Calculated properties

With LDA, we obtain for MoRh5 (P-62m) (on the lattice of MoPd5) an average DOS within approximately ±0.2 eV of the Fermi level of 1.163 states/eV per atom.